Simulation summary

crystal  symmetry  case  functional  remark  result
TiCo2As2  P-3m1  -  r²SCAN  -  atomic volume 14.5 Å³ per atom
K2Pt intermetallic  Fm-3m, no. 225  (311) surface plane, slab thickness = 11.3 Å  GGA-PBEsol  -  surface energy σ 0.41 J/m²
ruthenium copper oxide RuCuO4  Pnc2, no. 30  neutral Cu-on-Ru antisite, 24-atom host supercell  AM05  -  average DOS within approximately ±0.4 eV of the Fermi level 0.646 states/eV per atom
GaAl4P2Sb3  Imm2  neutral Sb vacancy (next to 4 Al), 30-atom cell, from the pure elements  SCAN+rVV10  doubtful: it includes the strain energy of another functional's geometry  formation energy E_f 3.50 eV
TlSe-type In0.5Ga0.5Se(100)  -  slab thickness = 12.1 Å  GGA-PBEsol  -  surface energy σ 0.18 J/m²
SnPtS2Se2  Cm  -  PET-MAD-S 1.6+D3(BJ) (machine-learned potential)  -  bulk modulus B 42 GPa
CoGa4Al intermetallic  I4/mcm, no. 140  neutral Ga monovacancy, 24-atom host supercell  r²SCAN  -  mean radial displacement of the defect's first coordination shell (positive outward) -0.130 angstrom; maximum host-atom displacement 1.246 angstrom
ullmannite-type IrSbSe  -  -  GGA-PBEsol  -  ΔH_f -0.49 eV/atom